First-principles data

a calculation of effective masses (r2SCAN on HSE06+D3's structure, without spin-orbit coupling) run on PdK₂Br₄ (P4/mmm) finished: heavier of the conduction- and valence-band density-of-states masses with the r²SCAN functional = 6.90 m0